Calculated properties

At the r2SCAN+rVV10//rev-vdW-DF2 level, the elementary step H2O* + Cl* → HCl* + OH* on W(110) (remark: not checked against measurements) shows a ΔE_rxn (species adsorbed separately) of 1.11 eV.
According to PBE0-D3(BJ)//ωB97X-D3(BJ), the gas-phase reaction e + Ru(C2H4) → C2H4⁺ + Ru + 2e (remark: not checked against measurements; an atom's spin-orbit lowering may be too small) has a thermodynamic threshold energy at 0 K of 11.76 eV.
At the DFT (LDA) level, o-ZrO2 (Pca2₁, polar) with 3.12% of O sites vacant and uncompensated (film orientation: (111), biaxial strain: 0%, cell: Zr32O62, single domain, long axis: 1, polarization direction (fluorite reference): 3) (remark: not checked against measurements) shows a stiffness matrix element C11 of 393 GPa, a stiffness matrix element C22 of 374 GPa, a stiffness matrix element C33 of 326 GPa, a stiffness matrix element C23 of 123 GPa, a stiffness matrix element C13 of 125 GPa and a stiffness matrix element C12 of 167 GPa.
At the PBE0-D3(BJ)//ωB97X-D3(BJ) level, the gas-phase ion-pair formation e⁻ + TiF4(NCMe) → TiF3(NCMe)⁺ + F⁻ + e⁻ (NCMe: acetonitrile) (remark: not checked against measurements) shows a thermodynamic threshold energy at 0 K of 8.84 eV.
According to r2SCAN on r2SCAN+rVV10 geometries, a Hf atom (in C10H10ClHf; bonded to Cl and 10 C, and to O of the surface) of the adsorbed product of the step O-H* + HfCp2Cl2 → O-Hf(C5H5)2Cl* + HCl on OH-terminated α-cristobalite SiO2(101) bearing 4.9 single Si–OH groups per square nanometer (0.61 nm⁻² coverage) (remark: the product may have lower forms) has an atoms-in-molecules (AIM) charge on Hf in the ground state of 2.27 e, a Hf Bader charge (core-hole state, incl. hole charge) of 2.20 e and a Bader electrons gained by the adsorbate upon core-hole creation (overestimates the charge transfer) of 0.20.
According to ωB97M-V//ωB97X-D3(BJ), the gas-phase abstraction HfI4 + H → HfI3 + HI (remark: this method missed its lab check on transition metals' reaction enthalpies; strong spin-orbit coupling is left out) has a 298 K reaction enthalpy of 45.6 kJ/mol, a ΔG_rxn (100 °C, 1 bar) of 22.0 kJ/mol, a ΔG_rxn (200 °C, 1 bar) of 15.4 kJ/mol, a ΔG_rxn (300 °C, 1 bar) of 9.0 kJ/mol and a ΔG_rxn (400 °C, 1 bar) of 2.7 kJ/mol.
At the ωB97M-V//ωB97X-D3(BJ) level, a ligand-exchange intermediate for BBr3(g) + BH3(g) → BHBr2(g) + BH2Br(g) (S = 0, new bonds formed and old bonds not yet broken) (remark: not checked against measurements) shows a H_rel (298 K, separated reactants as zero) of -50.7 kJ/mol.
According to DFT (r2SCAN), a Zn atom (bonded to 4 O; 1.74 Å from the defect) at an O vacancy (charge 0; the missing O was bonded to 2 In and 1 Zn; nearest metals Zn at 1.7 Å, In at 1.8 Å, In at 2.2 Å, Zn at 2.7 Å and Zn at 3.1 Å) in amorphous InGaZnO4 (remark: such values missed their lab check; a learned potential made the glass) has a ⁶⁷Zn C_Q of -10.6 MHz and an asymmetry parameter η of the electric field gradient tensor of 0.89.
According to LAK on r2SCAN geometries, an In atom (bonded to 6 O; 3.92 Å from the defect) at interstitial H (charge -1; as H on metal; nearest metals Ga at 1.5 Å, Ga at 3.0 Å, In at 3.0 Å, Ga at 3.1 Å and Ga at 3.2 Å) in amorphous indium gallium oxide with an atomic In:Ga ratio of 3:1 (remark: such values missed their lab check, which had only other elements; a learned potential made the glass; usually not the lowest form at this charge; the sign means little, as η is near 1) has a ¹¹⁵In nuclear quadrupole coupling constant (C_Q) of 152 MHz.
According to collision-limit rate theory on r2SCAN-D4//ωB97X-D3(BJ), the gas-phase ligand exchange Ni(CH2CHCH2)Cp + AlI3 → NiCpI + Al(CH2CHCH2)I2 (remark: not checked against measurements; no saddle was found, and the real rate may be far lower; needs a change of spin, so may be far slower) has a base-10 logarithm of an upper bound to the triplet-path bimolecular rate constant in cm³ molecule⁻¹ s⁻¹ at 100 °C in the high-pressure limit of -17.2, a base-10 logarithm of an upper bound to the triplet-path bimolecular rate constant in cm³ molecule⁻¹ s⁻¹ at 200 °C in the high-pressure limit of -15.2, a base-10 logarithm of an upper bound to the triplet-path bimolecular rate constant in cm³ molecule⁻¹ s⁻¹ at 300 °C in the high-pressure limit of -14.0 and a base-10 logarithm of an upper bound to the triplet-path bimolecular rate constant in cm³ molecule⁻¹ s⁻¹ at 400 °C in the high-pressure limit of -13.1.
At the RPBE//rev-vdW-DF2 level, the dissociation of adsorbed SiClF2 into adsorbed SiClF and F on the Co/Si-terminated CoSi(100) surface (remark: not checked against measurements) shows a ΔE_rxn (species adsorbed separately) of 0.65 eV.
According to hybrid DFT (HSE06), a pair made of a missing Ge atom and F in an interstitial position in zinc-blende SiGe [F-43m] (ordered phase of the alloy, minimum-energy defect configuration at each q) (remark: the spin is unsure; not checked against measurements) has a change in defect formation energy at -1.5% volumetric strain under hydrostatic deformation, charge state -1, Fermi level at the VBM of -27 meV, a change in defect formation energy at +1.5% volumetric strain under hydrostatic deformation, charge state -1, Fermi level at the VBM of 13 meV, a strain-induced change in formation energy of the defect in charge state -1 with the Fermi level at the valence band maximum, most favourable orientation, (001) biaxial strain of +2% of -230 meV, a change in defect formation energy at -1% strain under uniaxial stress along [110] for charge state -1, most favorable orientation, Fermi level at the VBM of -135 meV and a change in defect formation energy at +1% strain under uniaxial stress along [110] for charge state -1, most favorable orientation, Fermi level at the VBM of -81 meV.
At the DFT (r2SCAN) level, an O atom (bonded to 3 In and 1 Zn; 3.24 Å from the defect) at an O vacancy (charge 0; the missing O was bonded to 2 In, 1 Ga and 1 Zn; nearest metals Ga at 1.7 Å, In at 2.0 Å, In at 2.2 Å, Zn at 2.2 Å and Zn at 3.1 Å) in amorphous oxide with a metal composition of In:Ga:Zn = 2:1:1 (remark: not checked against measurements; a learned potential made the glass; it may ionize in a larger cell; with the core hole its sign may differ) shows an initial-state contribution to the O 1s binding energy shift from the average over O atoms in the defect-free film of 0.12 eV and an O 1s BE shift (initial state only, same atom, defective minus pristine) of 0.01 eV.
According to RPBE-D3//r2SCAN+rVV10, (2,4-dimethylpentadienyl)(ethylcyclopentadienyl)ruthenium adsorbed on bare monoclinic WO3(001) (adsorbed without dissociation, 0.92/nm²) (remark: not checked against measurements; its spin isn't that in which it was relaxed; the gap nearly closes, so it's sensitive to the cell and method) has an electronic adsorption energy ΔE_ads, exothermic negative of -1.55 eV.
According to DFT (r2SCAN), polar orthorhombic (Pca21) HfO2 with Er on 12.5% of the cation sites and compensating vacancies on 3.12% of the O sites (zero stress, single Hf28Er4O62 SQS, homogeneous polarization switching via Pbcm, O ions crossing the cation planes) (remark: not checked against measurements) has a polarization switching barrier of 190.6 meV per formula unit, a relative energy of the reversed state (initial state = 0, dopants not redistributed) of 21.7 meV per formula unit and a P_s = ΔP/2 along the c axis of 70.3 μC cm⁻².
At the rev-vdW-DF2 with HSE06 band edges level, Re replacing In in InP (chemical potentials referenced to the elemental phases) (remark: not checked against measurements) shows a midgap formation energy of 2.11 eV and a favored charge state for the Fermi level at the gap center of 0.00 e.
According to DFT (r2SCAN), interstitially incorporated Mg in amorphous TiSi (atom relaxed after insertion at the largest voids, unweighted mean over sites) (remark: this method missed its lab check; a learned potential made the glass; single hops understate the barrier to diffusion) has a smallest single-jump activation barrier of 1.16 eV and a solution energy at the saddle point of the lowest-barrier hop, relative to bulk Mg of 2.25 eV.
According to r2SCAN-D4//ωB97X-D3(BJ), SFCl⁺ formation from gas-phase SF2Cl (e⁻ + SF2Cl → SFCl⁺ + F + 2e⁻) (remark: not checked against measurements) has a thermodynamic threshold energy at 0 K of 11.96 eV.
At the B2GP-PLYP-D3(BJ)//ωB97X-D3(BJ) level, the gas-phase electron-impact dissociative ionization CF2ICF2I + e⁻ → F⁺ + CF2ICFI + 2e⁻ (parent molecule: tetrafluoro-1,2-diiodoethane) (remark: this method's mean absolute error is over its lab check's limit) shows a thermodynamic threshold energy at 0 K of 22.06 eV.
At the DD-PBE0 level, N on O's site in amorphous In-Ga-Zn oxide (In:Ga:Zn = 5:1:3) (at an O site originally bonded to Ga at 1.79 Å, Zn at 1.88 Å, In at 2.10 Å) (remark: a learned potential made the glass; not checked against measurements, and a related check on crystals missed; one site in one model) shows an O vacancy filling energy relative to ½N2 (q = 0 empty, q = -1 filled, E_F at the CBM, negative if exothermic) of 1.32 eV and an O vacancy filling energy relative to ½N2 (q = +2 empty, q = -1 filled, E_F at the CBM, negative if exothermic) of 1.37 eV.
According to DFT (r2SCAN), a Ga atom (neighbours O at 1.82, 1.83 and 1.88 Å; nearest metal Zn at 2.63 Å; 2.72 Å from the defect) with the most spin in its sphere at an O vacancy holding one H (charge 0; as H on metal; the missing O was bonded to 1 Ga and 2 Zn; nearest metals Zn at 1.5 Å, Zn at 2.1 Å, Ga at 2.7 Å, Ga at 3.0 Å and Ga at 3.4 Å) in amorphous gallium zinc oxide with an atomic Ga:Zn ratio of 1:1 (remark: not checked against measurements; a learned potential made the glass; this method's Ga and In couplings were 30 to 70% too small in two measured radicals; the isotropic part lacks core polarization; this form is never the stable one in HSE06) has an A_iso(⁶⁹Ga) of 1659 MHz, a smallest-magnitude ⁶⁹Ga A-tensor principal value of 1588 MHz, a ⁶⁹Ga hyperfine tensor eigenvalue of second-largest magnitude of 1591 MHz and a principal value of A(⁶⁹Ga) with the largest magnitude of 1798 MHz.
According to rev-vdW-DF2, NH/Mo(321) has a net atoms-in-molecules (AIM) charge of the adsorbate of -0.95 e, a Δφ on adsorption at 1.11 nm² per adsorbate of -0.17 eV and a highest unscaled harmonic adsorbate frequency ω_max of 3354 cm-1.
According to DFT (r2SCAN), the C40 NbSi2(0001) / 4 atomic planes of hcp Ru(0001) / C40 NbSi2(0001) junction (layers bottom-up, 1:3:1 surface cells, max. strain 1.6%, close-packed directions parallel) (remark: an idealized interface) has an interlayer spacing (between the Ru and the upper NbSi2) of 2.11 Å, a Ru–Si distance of closest approach between the Ru interlayer and the NbSi2 on top of 2.37 Å and a Ru–Nb distance of closest approach between the Ru interlayer and the NbSi2 on top of 2.67 Å.
According to HSE06 ΔSCF on r2SCAN+rVV10 geometries, a Cl atom (bonded to Mo, and to Hf of the surface; accepting an H bond from O) of intact adsorbed MoOCl4 on amorphous HfO2 with a surface OH density of 6.7 nm⁻² (0.84 nm⁻² coverage) (remark: its lab check passed, but had no case like this; one small patch, and a learned potential made the glass; at best metastable, as a reacted form is lower; a bond of the surface opens) has a Cl 2p3/2 BE (vs. E_vac of the adsorbate-free surface, one-point calibration to experiment) of 203.31 eV.